Computed values

We ran MACE-MPA-0 (machine-learned potential) on HgAlGaS₄ (P2) (+1.5% shear strain between [010] and [100]) and found that its E_strained − E_unstrained is 0.514 meV atom⁻¹ and its tangential stress is 0.464 GPa.